TaTiW2(110) surface (space group F-43m, No. 216), 4.5 Å film / HSE12s+SOC / workfunction 4.58 eV
In2Sb4Se4Te5, Ti substituting for Sb (site 2 of 4) in a sheet, 1 in 8 / HSE06 hybrid DFT (remark: doubtful) / workfunction 4.42 eV
CuLa2O6Pd, (11-20) thin film, about 8 Å thick / TM / workfunction 5.49 eV
Ti3W2Zn, (110) thin film, about 9 Å thick / HSEsol / workfunction 4.88 eV
CoSiTa4(100) surface (space group I422, No. 97), 12.2 Å film / HISS+SOC / workfunction 3.39 eV
CaSe6Sn4, (100) thin film, about 9 Å thick (on the ordered crystal's own axes), with Te for the outermost Se / DFT (PBEsol) / workfunction 4.90 eV
AlCu(010) surface (space group P21/m, No. 11), 11.9 Å film / HSE06 hybrid DFT / workfunction 4.64 eV
Ti5NbRu6 (space group Immm), (001) surface, 13.0 Å film / DFT (PBEsol) / workfunction 4.55 eV
AuPd4Zn5(110) surface (space group P4/mmm, No. 123), 4.1 Å film / DFT (PBEsol) / workfunction 4.68 eV
ScTa4Fe5 (space group P4/mmm), (110) surface, 4.3 Å film / DFT (PBEsol) / workfunction 4.31 eV
CoMgZr(001) surface (space group Cmcm, No. 63), 11.9 Å film / rVV10 / workfunction 3.90 eV
FeMn2(001) surface (space group C2/c, No. 15), 3.9 Å film / DFT (PBEsol) / workfunction 5.17 eV
TiCoAl4, (010) film, about 10 Å thick (on the ordered crystal's own axes), with Si for the outermost Al / r2SCAN meta-GGA / workfunction 4.49 eV
GaNbZr(100) surface (space group P4/nmm, No. 129), 5.7 Å film / r²SCAN+D3(BJ)-ATM / workfunction 3.63 eV
HfVS2Se2, neutral Hf vacancy in a sheet, 36-atom cell / HSE06 hybrid DFT (remark: doubtful) / workfunction 6.10 eV
CuInSn (space group R-3m), (11-20) surface, 6.7 Å film / r2SCAN meta-GGA / workfunction 4.33 eV
Ag2Al (space group C2/c), (001) surface, 6.9 Å film / DFT (PBEsol) / workfunction 4.70 eV
ordered GaP0.5Sb0.5, (010) thin film, about 7 Å thick ({11-20} on the underlying hexagonal axes) / HSE06 hybrid DFT (remark: doubtful: this k-mesh is coarse for a metal) / workfunction 4.68 eV
Ag2InZr(110) surface (space group P4mm, No. 99), 9.0 Å film / DFT (PBEsol) / workfunction 4.16 eV
Ca2YGa6, (10-10) film, about 13 Å thick ({11-20} on the underlying hexagonal axes), with Sr for the outermost Ca / HSE12s+SOC / workfunction 3.74 eV
Co4Ti3V(110) surface (space group P4/mmm, No. 123), 8.3 Å film / DFT (PBEsol) / workfunction 4.24 eV
Ca2Cu3Ga (space group P63/mmc), (10-10) surface, 9.2 Å film / r²SCAN+D3(BJ) / workfunction 2.47 eV
TaCo2B4 (space group Immm), (010) surface, 7.8 Å film / BEEF-vdW / workfunction 5.20 eV
NbMo6 (space group R-3m), (10-11) surface, 7.6 Å film / DFT (PBEsol) / workfunction 4.13 eV